[r2SCAN] In8N3As4P (P3m1, #156): formation energy from the elements = -0.07 eV per atom
[HSE06] Pd2ZrSb (P6_3/mmc, #194): formation energy from the elements = -0.89 eV per atom
[HSE06] Li2CsCl3 (P-4m2, #115): formation energy from the elements = -1.98 eV per atom
[SevenNet-0 (machine-learned potential)] PuLi3O4 (I4/mmm, #139): formation energy from the elements = -2.51 eV per atom